Task: estimate the the study of doping limits (r2SCAN+rVV10, against HSE06's band edges) result for HfSe₂Br₂ [C2/m, No. 12].
Answer: depth of the n-type pinning level below the bottom of the conduction band 0.24 eV and p-type dopability limit above the valence band edge -0.55 eV

Q: What does HSE06+D3 give for SrCuScTe₃ [Cmcm, No. 63]?
A: The calculated direct band gap is 1.13 eV, the calculated band gap with SOC is 0.52 eV, the calculated density is 6.18 g/cm3 and the energy above the convex hull of competing phases is -32 meV/atom.

Task: estimate the DD-r2SCANH with spin-orbit coupling result for strontium yttrium oxide (SrY₂O₄) [Pnma, No. 62].
Answer: Eg^dir − Eg (DD-r2SCANH) 0.00 eV

Q: What does r2SCAN+rVV10 give for the (102) facet of BaBiSb [P2₁/m, No. 11]?
A: The E_vac − EF is 3.35 eV.

Q: What does r²SCAN give for NaGdO₂ [R3̄m, No. 166]?
A: The shear elastic modulus is 52 GPa and the Young modulus is 130 GPa.

Task: estimate the r²SCAN result for Y₅Ni₂Bi [I4/mcm, No. 140].
Answer: mean atomic volume 25.0 Å3/atom

Q: What does r²SCAN give for KPd2P4 [I4/mmm]?
A: The calculated density is 4.57 g/cm3, the energy above the convex hull of competing phases is 68 meV/atom, the cohesive energy per atom is 3.71 eV/atom and the density of states at the Fermi energy is 0.37 per eV per atom.

Task: estimate the G0W0@r2SCAN (with r2SCAN's spin-orbit coupling added) result for HgAu₂Se₂ [C2/m, No. 12].
Answer: calculated minimum direct gap minus fundamental gap from G0W0 with spin-orbit coupling 0.05 eV

Q: What does r²SCAN give for a neutral Cu vacancy in KCu3Se2 [C2/m]?
A: The change in net magnetic moment per vacancy is 0.00 μB.

Q: What does HSE give for SrSeO3 [P21/m]?
A: The calculated direct band gap is 4.96 eV.

Q: What does DD-r2SCANH with spin-orbit coupling give for Cd3Zn2TeSe4 [Imm2]?
A: The Eg^dir − Eg (DD-r2SCANH) is 0.00 eV.

Task: estimate the r2SCAN+rVV10 result for Pd₂S₃ [Pmmn, No. 59].
Answer: calculated density 4.84 g/cm3, energy above the convex hull of competing phases 85 meV/atom and cohesive energy per atom 3.93 eV/atom

Task: estimate the r2SCANh result for Ag₈ScAs₇Se₁₆ [P1̄, No. 2].
Answer: calculated density 6.31 g/cm3 and energy above the convex hull of competing phases 80 meV/atom

Q: What does HSE give for Hf₂ZrN₄ [Pnma, No. 62]?
A: The calculated direct band gap is 0.60 eV.

Q: What does HSEsol give for Tl₂₄Hg₇BeBr₄₀ [I4̄m2, No. 119]?
A: The enthalpy of formation is -0.79 eV/atom.

Q: What does r²SCAN give for CuZn2AlSe4 [I-42m]?
A: The mean atomic volume is 22.1 Å3/atom.

Task: estimate the r2SCAN, against HSE06's band edges result for the point defect Sᵢ in ZnHfN₂ [P3m1, No. 156].
Answer: EC − ED 2.49 eV

Q: What does r²SCAN give for CsAu3S2 [P-3m1]?
A: The calculated density is 7.26 g/cm3 and the cohesive energy per atom is 3.38 eV/atom.

Q: What does G0W0 with spin-orbit coupling give for ZnAl₂Se₂S₂ [C2, No. 5]?
A: The calculated band gap Eg is 4.20 eV.

Task: estimate the HSE result for Zn₄Fe₄CrRh₃O₁₆ [C2/m, No. 12].
Answer: enthalpy of formation -1.57 eV/atom

Task: estimate the GGA-PBEsol result for the (011) facet of ThRu₂B₂ [Fddd, No. 70].
Answer: surface energy per unit area 2.41 J m-2

Q: What does r²SCAN give for Sn₅Te₆ [C2/m, No. 12]?
A: The mean atomic volume is 33.0 Å3/atom.

Task: estimate the r2SCAN+rVV10 result for the (211) facet of NbV₃C₂ [Imma, No. 74].
Answer: E_vac − EF 3.54 eV

Task: estimate the HSE06+D3 result for Cu₂SnSeS₂ [Cmc2₁, No. 36].
Answer: mean atomic volume 20.4 Å3/atom